Simulation summary

Pd₆AuSn₁₂ (R3̄), neutral tin vacancy defect (Vac_Sn) (4-fold site), 38-atom cell by GGA-PBEsol => average DOS within approximately ±0.4 eV of the Fermi level 0.450 states/eV per atom
Sc₅CSe₄ (I4/m) by HISS => average DOS within approximately ±0.4 eV of the Fermi level 0.376 states/eV per atom
Ti₃Ir₂Sn₃ (P6̄2m) by r2SCAN-L => average DOS within approximately ±0.4 eV of the Fermi level 0.735 states/eV per atom
V₂Pd₃ (I4/mmm), platinum dopant on a palladium site (Pt_Pd) (next to 4 Pd and 8 V), 1 in 15 by HSE => average DOS within approximately ±0.4 eV of the Fermi level 0.662 states/eV per atom